compound & symmetry & system & theory & remark & result \\
\hline
CdHg2Zn2S5 & R3m & at 2 GPa & r2SCAN-L & - & calculated minimum direct band gap 0.590 eV \\
CuHg$_2$InS$_4$ & Cm & - & DFT-r2SCAN & - & average volume per atom 24 Å^3/atom \\
Mo$_2$VS$_4$Se$_2$ & P3m1 & - & HSE06+D3(BJ) & - & largest single-site spin moment (m$_{max}$) 1.234 μB \\
AlGa$_4$Sb$_3$As$_2$ & R3m & - & PET-OMat-S (machine-learned potential) & without LO-TO splitting & maximum zone-center phonon frequency (no LO-TO splitting) 348 cm-1 \\